Q: What does r2SCAN on HSE06 geometries give for a defect pair of an Al atom occupying a Ga lattice site and a Be atom occupying a Ga lattice site in β-gallia (C2/m) (charge +1, spin 1, on the Ga site with 4 O at a mean 1.84 Å and the Ga site with 6 O at a mean 2.00 Å, about C1 symmetry, nucleus: Ga with 4 O at 1.81 to 1.93 Å, 3.37 Å from the atom with the most spin)?
A: The net spin on the atom (in its Voronoi cell) is -0.007 electrons.

Task: estimate the HSE06-D3(BJ)//r2SCAN+rVV10 result for the reaction O-H* + O-ZnEt* → (O)2Zn* + C2H6 (later ligand exchange; following O-H* + ZnEt2 → O-ZnEt* + C2H6; the grafted Zn is bonded to two O and one OH of the surface) on hydroxylated monoclinic HfO2(001) surface bearing 7.6 bridging OH per nm² (slab area 1.06 nm² per cell).
Answer: lowest unoccupied level of the slab (after the step, with any gaseous product gone, relative to vacuum) -2.67 eV

Q: What does PBEsol ΔSCF on r2SCAN+rVV10 geometries give for a Cl atom (bonded to Ta of the surface) of reacted SiH2Cl2 (split into ClH2Si (on O) and Cl (on Ta)) on amorphous Ta2O5 surface at a coverage of 4.7 OH per nm² (coverage = 0.79/nm2) (remark: its lab check passed, but had no case like this; one small patch, and a learned potential made the glass; the surface is metastable, as it has a lower form; other products may be lower)?
A: The core-level Cl 2p3/2 binding energy (from the vacuum level of the adsorbate-free surface, calibrated to one measured line) is 202.61 eV.

Q: What does HSE06 on r2SCAN geometries give for SiGe (F-43m) with a substitutional beryllium concentration of 1.5×10²¹ cm⁻³ (6.25% of the germanium sublattice) (ordered-alloy model without spin-orbit coupling, periodic arrangement of neutral dopant atoms, undoped bulk r2SCAN cell dimensions) (remark: not checked against measurements)?
A: The band velocity relative to the undoped band's (corrected for the array's band folding, at the Fermi surface) is 1, the spectral weight kept by the unfolded band (at the Fermi surface) is 84 %, the share of the band on Be (at the Fermi surface) is 3.7 % and the share of the band on the replaced atom before doping (at the Fermi surface) is 3.7 %.

Task: estimate the RPBE result for a lone Zn ad-atom on Rh(110) (remark: the same calculation in r2SCAN+rVV10 missed its lab check on metal adatoms).
Answer: adsorption energy from the free atom (negative if bound) -1.757 eV

Q: What does r2SCAN+rVV10 give for the band of the symmetric C-H stretch of CH3 bonded to C (mixed with the antisymmetric C-H stretch of CH2 bonded to C and N; 3 modes per cell) at the reacting site after the step O-H* + Hf(NEtMe)4 → O-Hf(NEtMe)3* + HNEtMe on hydroxylated (101) face of α-cristobalite SiO2 with 4.9 OH nm⁻² present as single silanols (supercell cross-section 1.6 nm²) (remark: not checked against measurements; the product may have lower forms)?
A: The infrared intensity (per cell, field normal to the surface) is 4.9 km/mol.

Q: What does LAK on r2SCAN geometries give for GaP (F-43m) with Zn replacing 3.12% of the Ga atoms (7.7×10²⁰ cm⁻³) (neutral dopants in a periodic supercell, undoped r2SCAN lattice parameters, without SOC) (remark: the same calculation in HSE06 missed its lab check)?
A: The computed change in the band gap on doping (between the host-like band edges) is -0.034 eV.

Task: estimate the DFT-r2SCAN result for an O atom (bonded to 3 Ga; 2.98 Å from the defect) at interstitial H (charge +1; as a hydroxyl; nearest metals Ga at 2.6 Å, Ga at 2.6 Å, Ga at 2.7 Å, Ga at 3.1 Å and In at 3.3 Å) in amorphous In-Ga oxide (In:Ga = 1:2) (remark: not checked against measurements; a learned potential made the glass; includes a lasting rearrangement of the glass; without the cell's charged background, about 0.2 eV higher per unit of positive charge; with the core hole its sign may differ).
Answer: initial-state O 1s binding-energy shift (relative to its element's mean in the defect-free film) 0.38 eV and initial-state O 1s binding-energy shift (relative to the same atom without the defect) 0.09 eV

Q: What does rev-vdW-DF2//r2SCAN+rVV10 give for the reaction In(dmae)3* → In vacancy + In(dmae)3(g) (dmae = 2-dimethylaminoethoxide) at a top In atom (originally bonded to 6 F) on InF3(01-12) surface (1.17 nm^2 surface supercell) (remark: not checked against measurements; crowded by its periodic images)?
A: The desorption energy of the etch product is 4.39 eV.

Task: estimate the r2SCAN on HSE06 geometries result for an Au atom occupying a Si lattice site in 4H-silicon carbide (4H polytype, charge -2, spin 1/2, on the hexagonal site of Si, about Cs symmetry, nucleus: Si with 4 C at 1.84 to 1.90 Å, 3.07 Å from the atom with the most spin, mean of 2 alike) (remark: rough, as it's sensitive to the k-mesh; the isotropic part lacks core polarization).
Answer: isotropic ²⁹Si hyperfine coupling a 17.1 MHz and axial ²⁹Si hyperfine coupling b (A∥ = a + 2b) -0.55 MHz

Q: What does RPBE//rev-vdW-DF2 give for Al(CH3)2(ads) on NiAl(100) with Al termination (remark: the same calculation in rev-vdW-DF2 missed its lab check)?
A: The formation energy (against Al(s), CH4(g) and H2(g)) is 0.59 eV.

Q: What does ωB97X-D3(BJ) give for the gas-phase oxidative addition Rh(hfac)(CO) + SiH2Cl2 → Rh(SiH2Cl)(hfac)Cl(CO) (hfac: hexafluoroacetylacetonate)?
A: The Hirshfeld charge on the Rh in the product is 0.34 e.